{"compound": "tetragonal Ni7Al", "space_group": "I4/mmm", "method": "SCAN", "D(E) averaged from about 0.2 eV below to about 0.2 eV above E_F [states/eV per atom]": 0.900, "spin polarisation near the Fermi level [%]": -55.67, "maximum spin magnetic moment on a single atom [μ_B]": 0.742}